Simulation summary

Within rev-vdW-DF2, one Ir atom filling a single Si vacancy 4.9 Å beneath the Ni/Si-terminated (111) facet of NiSi (c > a > b cell setting) is found to have a z(Ir) − z(top atoms of clean surface) of -4.55 angstrom, an off-site relaxation distance of iridium of 0.48 angstrom, a distance between Ir and the closest Si atom of 2.47 angstrom, a distance between Ir and the closest Ni atom of 2.47 angstrom, an atoms-in-molecules (AIM) charge of iridium of -0.72 e and a maximum atomic displacement d$_{max}$ in the host of 0.58 angstrom.
Ir in place of one Si atom 4.5 Å below the Si-terminated CoSi2(111) surface was studied in rev-vdW-DF2, where its z(Ir) − z(top atoms of clean surface) equals -4.51 angstrom, its off-site relaxation distance of iridium equals 0.02 angstrom, its distance between Ir and the closest Co atom equals 2.34 angstrom, its distance between Ir and the closest Si atom equals 2.68 angstrom, its atoms-in-molecules (AIM) charge of iridium equals -0.55 e and its maximum atomic displacement d$_{max}$ in the host equals 0.08 angstrom.
Within rev-vdW-DF2, one Ir atom filling a single Ni vacancy 0.2 Å beneath the Al/Ni-terminated (110) facet of NiAl is found to have a z(Ir) − z(top atoms of clean surface) of -0.14 angstrom, an off-site relaxation distance of iridium of 0.06 angstrom, a distance between Ir and the closest Al atom of 2.47 angstrom, a distance between Ir and the closest Ni atom of 2.88 angstrom, an atoms-in-molecules (AIM) charge of iridium of -2.79 e and a maximum atomic displacement d$_{max}$ in the host of 0.06 angstrom.
Within rev-vdW-DF2, Al-terminated RuAl(100) with one Ru atom 1.3 Å below the surface replaced by Ir is found to have a z(Ir) − z(top atoms of clean surface) of -1.27 angstrom, an off-site relaxation distance of iridium of 0.02 angstrom, a distance between Ir and the closest Al atom of 2.50 angstrom, a distance between Ir and the closest Ru atom of 2.97 angstrom, an atoms-in-molecules (AIM) charge of iridium of -2.79 e and a maximum atomic displacement d$_{max}$ in the host of 0.04 angstrom.